Compound	Symmetry	Case	Method	Softest optical mode frequency at q = 0 (negative if unstable) [cm-1]
hexagonal YTe	P-6m2	+2.25% biaxial strain in the (0001) plane, other dimensions held	GGA-PBE	143.1
hexagonal BaTiIr6Si4	P6/mmm	-	MACE-MPA-0 (machine-learned potential)	-124.9